First-principles data

| Crystal | Space group | System | Functional | Remark | Result |
|---|---|---|---|---|---|
| B2 TiCu | Pm-3m | started as P4/mmm | DFT (PBE) | - | spin polarisation near the Fermi level -9.37 %; largest spin moment on one atom 0.815 μB |
| ErVO4 | I-4m2 | - | DFT (PBE) | - | spin polarisation near the Fermi level -97.05 %; largest spin moment on one atom 2.875 μB |
| VSnSe₄ | - | 2D sheet | DFT (PBE) | doubtful | spin polarisation near the Fermi level 49.59 % |
| CoCdO3 | Pnma | - | LAK | doubtful: differences from other cells or methods may come from unequal k-meshes, smearings or other settings | spin polarisation near the Fermi level -34.55 % |
| Ba₂CuTeO₆ | I4/mmm, tetragonal | - | DFT (PBEsol) | doubtful | spin polarisation near the Fermi level -60.20 % |
| cubic SrRuO₃ | - | - | TPSS | - | spin polarisation near the Fermi level -20.41 % |
| NbMoO5 | Amm2 | - | DFT (PBEsol) | - | spin polarisation near the Fermi level 10.92 %; largest spin moment on one atom 0.492 μB |
| BiRuO₃ | R3m, rhombohedral | - | revPBE | doubtful | spin polarisation near the Fermi level -38.17 % |
| Cu2PtNi | R3m | - | DFT (PBEsol) | doubtful | spin polarisation near the Fermi level -39.71 % |
| Mg₂CrB₆ | P6/mmm, hexagonal | - | WC | - | spin polarisation near the Fermi level 51.71 %; largest spin moment on one atom 1.306 μB |
| Fe₃PtNi | P4mm, tetragonal | +1.6% uniaxial strain parallel to [001] | DFT (PBEsol) | - | spin polarisation near the Fermi level -42.72 %; largest spin moment on one atom 2.761 μB; uniaxial stress, positive in tension 2.009 GPa |
| spinel ZnNi₂O₄ | - | (111) plane strained biaxially by +3.6%, remaining dimensions unchanged | DFT (PBE) | doubtful: the average over energy may be far from the value at the Fermi level itself, and can even change the other way | spin polarisation near the Fermi level 85.92 % |